DFT results

Compound, Symmetry, System, Method, Substitutional energy [eV]
In2GaAlSb4, "P3m1, #156", "lead dopant on an indium site (site 1 of 2), -2.4% biaxial strain in the (0001) plane (indexed on the ordered cell), 1 in 8", DFT-PBEsol, 1.0